{"formula": "Y2CF2", "sg": "P-3m1", "xc": "DFT-r2SCAN", "formation energy per atom [eV per atom]": -2.70}
{"formula": "LaO4N", "sg": "#190", "xc": "DFT-r2SCAN", "formation energy per atom [eV per atom]": -1.80}
{"formula": "Mn2WAl", "sg": "Fm-3m", "xc": "DFT-r2SCAN", "formation energy per atom [eV per atom]": -0.08}
{"formula": "GaPtZr", "sg": "#189", "xc": "DFT-r2SCAN", "formation energy per atom [eV per atom]": -1.07}
{"formula": "CaFe2Sb2(PO4)6", "sg": "R-3", "xc": "r2SCAN+U", "formation energy per atom [eV per atom]": -2.32}
{"formula": "La2Zr3RuSn2", "sg": "P4/mmm", "xc": "DFT-r2SCAN", "formation energy per atom [eV per atom]": -0.65}
{"formula": "Ga10Co2Ti2H", "sg": "#107", "case": "non-spin-polarized", "xc": "DFT-r2SCAN", "formation energy per atom [eV per atom]": -0.23}
{"formula": "Al2ZnP2S", "sg": "#31", "xc": "DFT-r2SCAN", "formation energy per atom [eV per atom]": -0.83}
{"formula": "AlAsSe3", "sg": "#12", "xc": "r2SCAN+D4", "formation energy per atom [eV per atom]": -0.52}
{"formula": "Nb40Rb2Sb11Te4I2", "sg": "#44", "xc": "DFT-PBEsol", "formation energy per atom [eV per atom]": -0.38}
{"formula": "Sc2MgTe4", "sg": "#164", "xc": "r2SCAN+rVV10", "formation energy per atom [eV per atom]": -1.29}
{"formula": "BaSrTa2O4N2", "sg": "Pmma", "xc": "r2SCAN+rVV10", "formation energy per atom [eV per atom]": -2.73}
{"formula": "GeSi3O8", "sg": "Cc", "xc": "DFT-r2SCAN", "formation energy per atom [eV per atom]": -2.67}
{"formula": "Ti4Au4C3", "sg": "R-3m", "xc": "DFT-r2SCAN", "formation energy per atom [eV per atom]": -0.67}
{"formula": "NdSI", "sg": "#29", "xc": "r2SCAN+rVV10", "formation energy per atom [eV per atom]": -2.08}
{"formula": "Ir16ZnSr7O48", "sg": "#157", "xc": "DFT-r2SCAN", "formation energy per atom [eV per atom]": -1.32}
{"formula": "BaZr(BO3)2", "sg": "R-3", "xc": "DFT-HSE06", "formation energy per atom [eV per atom]": -3.07}
{"formula": "Lu3Ba4HO7I2", "sg": "#4", "xc": "DFT-r2SCAN", "formation energy per atom [eV per atom]": -2.96}
{"formula": "Bi12Te17", "sg": "C2/m", "xc": "r2SCAN+rVV10", "formation energy per atom [eV per atom]": -0.19}
{"formula": "In2Pd9Ta", "sg": "#123", "xc": "DFT-r2SCAN", "formation energy per atom [eV per atom]": -0.53}
{"formula": "Ca9In10Ge12O48", "sg": "F222", "xc": "DFT-r2SCAN", "formation energy per atom [eV per atom]": -2.25}
{"formula": "Mg2P2Se6", "sg": "#148", "xc": "r2SCAN+rVV10", "formation energy per atom [eV per atom]": -0.73}
{"formula": "WLa2O6", "sg": "#19", "xc": "r2SCAN+U", "formation energy per atom [eV per atom]": -3.27, "lab value": "WLa2O6 (phase not stated): formation enthalpy -2807 kJ/mol"}
{"formula": "SnMnPd2", "sg": "#225", "xc": "DFT-r2SCAN", "formation energy per atom [eV per atom]": -0.53}
{"formula": "CuB2O4", "sg": "#82", "xc": "r2SCAN+U", "formation energy per atom [eV per atom]": -2.10}
{"formula": "RuSn11Li8Br32", "sg": "#1", "xc": "HSEsol", "formation energy per atom [eV per atom]": -1.01}
{"formula": "Mo2Te3Se", "sg": "Pm", "xc": "r2SCAN+rVV10", "formation energy per atom [eV per atom]": -0.39}
{"formula": "Ce4N3", "sg": "#221", "xc": "DFT-r2SCAN", "formation energy per atom [eV per atom]": -1.40}
{"formula": "Cd2Sb2Se3S2", "sg": "P63mc", "xc": "r2SCAN+rVV10", "formation energy per atom [eV per atom]": -0.42}
{"formula": "Ga4Zn2La", "sg": "#115", "xc": "DFT-PBEsol", "formation energy per atom [eV per atom]": -0.30}
{"formula": "FeMn2N3", "sg": "#139", "xc": "DFT-r2SCAN", "formation energy per atom [eV per atom]": -0.36}
{"formula": "Na3As", "sg": "#63", "xc": "r2SCAN+rVV10", "formation energy per atom [eV per atom]": -0.41, "lab value": "Na3As (P63/mmc): formation enthalpy -217.7 kJ/mol"}